[ωB97M-V//r²SCAN+rVV10] α-cristobalite SiO2(101) with 4.9 ≡Si-OH per nm² (one OH per surface Si bearing it), etch step (*NH)2(*O)SiF + HF(g) + NH3(g) → (*NH)(*O)SiF2···*NH2 + NH3(g) (HF adding across the Si-N back bond, with NH3 as the proton's relay; NH in place of two of the site's O neighbours), 1.63 nm² cell (remark: r2SCAN+rVV10 missed its lab check on barriers; a higher saddle may lie on the way; the saddle covers only a later part of the step): activation energy from the adsorbed state = 0.57 eV, E_TS − E_separated reactants = -0.72 eV, effective barrier including desorption, defined as the largest rise from any state to a later state = 0.80 eV